First-principles data

We ran r2SCAN+rVV10 on a sheet of NiO2 and found that its VBM depth below vacuum is 8.77 eV.
We ran PBEsol+D3(BJ) on the (010) surface of imiterite (Ag2HgS2) (P21/c) (7.9 Å film) and found that its VBM depth below vacuum is 5.15 eV.
We ran mBEEF on the monoclinic AuO (001) surface (C2/c) (5.1 Å thin film) and found that its VBM depth below vacuum is 6.44 eV.
We ran DFT-PBEsol on the (11-20) surface of InAl2PSb2 (P3m1) (4.3 Å film) and found that its VBM depth below vacuum is 5.30 eV.
When the cubic CsLiSeO4 (110) surface (F-43m) (11.5 Å thin film) is calculated with r2SCAN+rVV10, the VBM depth below vacuum is 6.64 eV.
We ran DFT-HSE06 on the orthorhombic lithium metazirconate (010) surface (Cmmm) (19.0 Å thin film) and found that its VBM depth below vacuum is 6.96 eV.
We ran DFT (LDA) on a sheet of MgSnO2 (Pmm2) (1 layer) (remark: doubtful) and found that its VBM depth below vacuum is 4.77 eV.
When the (11-20) surface of In4AlN2As3 (R3m) (7.8 Å film) is calculated with HSE12 (remark: doubtful: this k-mesh is coarse for a metal), the VBM depth below vacuum is 5.54 eV.
We ran r2SCAN+rVV10 on a sheet of trigonal hafnium molybdate (P-3m1) (1L nanosheet) and found that its VBM depth below vacuum is 9.19 eV.
We ran DFT-r2SCAN on the (010) surface of Cd3HgSeTe3 (Cm) (11.3 Å film) and found that its VBM depth below vacuum is 5.51 eV.
When the orthorhombic Ca3InN3 (001) surface (Cmcm) (5.0 Å thin film) is calculated with DFT-r2SCAN, the VBM depth below vacuum is 3.61 eV.
We ran r2SCAN+rVV10 on the (010) surface of Mg3SSe2 (Cc) (18.6 Å film) and found that its VBM depth below vacuum is 6.43 eV.